{"compound": "clean In0.5Ga0.5As(110) surface", "system": "etch step *GaCl2 + HCl(g) → *GaCl2-Cl + H (on 1 As), where Cl is shared with Ga (HCl splitting its H-Cl bond; once the site has reacted with 2 HCl), periodic slab with a lateral area of 1.46 nm²", "method": "r2SCAN+rVV10", "remark": "the alloy is an ordered stand-in; the molecule first splits at other atoms; the reference surface relaxed to a lower form; the saddle covers only a later part of the step; the site starts with other ligands than the equation's; charges from the smooth valence density", "total Bader charge of the atoms that came from the gas (at the transition state) [e]": -0.84}